Computed values

bare W(110) surface, surface W atom (bonded to 10 W, and to 2 C and N of the adsorbate; level with the adsorbate-free surface's top heavy atom) beside intact adsorbed imidazole, adsorbate coverage of 0.88 per nm² | PBEsol ΔSCF on r²SCAN+rVV10 geometries (remark: its lab check passed, but had no case like this) | core-level W 4f7/2 binding energy (from the Fermi level, calibrated to one measured line) 31.14 eV | core-level W 4f7/2 binding-energy shift (relative to the substrate's own line) -0.25 eV